compound & case & functional & remark & result \\
\hline
low-density a-InGaZnO$_4$ model with ρ = 5.53 g·cm⁻³ & Ga atom (bonded to 4 O; 3.16 Å from the defect) at an O vacancy holding one H (charge +1; as H on metal; the missing O was bonded to 2 In, 1 Ga and 1 Zn; nearest metals Ga at 1.7 Å, Zn at 2.0 Å, In at 2.6 Å, In at 2.9 Å and Ga at 3.2 Å) & HSE06 on r2SCAN geometries & such values missed their lab check; a learned potential made the glass & ⁷¹Ga quadrupolar coupling constant C_Q -28.9 MHz \\
amorphous Ga$_2$O$_3$ (a-Ga$_2$O$_3$) & Ga atom (bonded to 4 O and 1 H; to 5 O without the defect; 1.92 Å from the defect) at an O vacancy holding two H (charge +2; as one H on metal and a hydroxyl; the missing O was bonded to 4 Ga; nearest metals Ga at 1.8 Å, Ga at 2.1 Å, Ga at 2.2 Å, Ga at 2.4 Å and Ga at 3.3 Å) & r2SCAN & such values missed their lab check; a learned potential made the glass & ⁷¹Ga quadrupolar coupling constant C_Q 15.8 MHz; asymmetry η$_Q$ of the quadrupole coupling tensor 0.60 \\
amorphous In-Ga oxide (In:Ga = 1:1) & Ga atom (bonded to 4 O; 3.94 Å from the defect) at an O vacancy (charge 0; the missing O was bonded to 1 In and 2 Ga; nearest metals Ga at 1.5 Å, Ga at 1.6 Å, In at 2.3 Å, In at 3.5 Å and Ga at 3.6 Å) & LAK on r2SCAN geometries & such values missed their lab check; a learned potential made the glass; includes a lasting rearrangement of the glass; the sign means little, as η is near 1 & ⁷¹Ga quadrupolar coupling constant C_Q 6.8 MHz \\
amorphous 2:3:1 indium-gallium-zinc oxide & Ga atom (bonded to 4 O; 2.89 Å from the defect) at an O vacancy holding one H (charge +1; as H on metal; the missing O was bonded to 1 In and 2 Ga; nearest metals Ga at 1.8 Å, In at 2.2 Å, Ga at 2.9 Å, Ga at 3.4 Å and Ga at 3.6 Å) & LAK on r2SCAN geometries & such values missed their lab check; a learned potential made the glass; includes a lasting rearrangement of the glass & ⁷¹Ga quadrupolar coupling constant C_Q -14.1 MHz \\
amorphous oxide of Ga and Zn in the atomic ratio 5:1 & Ga atom (bonded to 5 O; 3.71 Å from the defect) at interstitial H (charge +1; as a hydroxyl; nearest metals Ga at 2.4 Å, Ga at 2.6 Å, Ga at 2.6 Å, Ga at 2.8 Å and Ga at 3.4 Å) & r2SCAN & such values missed their lab check; a learned potential made the glass; includes a lasting rearrangement of the glass & ⁷¹Ga quadrupolar coupling constant C_Q 23.4 MHz; asymmetry η$_Q$ of the quadrupole coupling tensor 0.35 \\
amorphous Ga-Zn oxide (Ga:Zn = 1:5) & Ga atom (bonded to 4 O at 1.83 to 1.89 Å) (the higher in coupling of 2 such), defect-free, quenched sample 2 & r2SCAN with semicore states & such values missed their lab check; a learned potential made the glass & ⁷¹Ga quadrupolar coupling constant C_Q 23.4 MHz \\
amorphous 1:3:2 indium-gallium-zinc oxide & Ga atom (bonded to 4 O at 1.82 to 1.92 Å), melt-quench model no. 7, without defects & r2SCAN with semicore states & such values missed their lab check; a learned potential made the glass & ⁷¹Ga quadrupolar coupling constant C_Q 22.2 MHz \\